1. Zn<sub>4</sub>SeS<sub>2</sub>Te in Amm2: PBEsol theoretical density 5.003 g/cm³, average nearest-neighbor distance ⟨d<sub>NN</sub>⟩ 2.387 Å, a 3.974 Å, b-axis length 7.940 Å, length of lattice vector c 11.20 Å, mean interatomic distance between selenium and its 4 nearest neighbouring atoms 2.455 Å
2. InGaAlAs<sub>3</sub> in P3m1, neutral aluminum vacancy (V<sub>Al</sub>), 24-atom cell, from the pure elements: AM05 (remark: doubtful: it includes the strain energy of another functional's geometry) formation energy E<sub>f</sub> 3.34 eV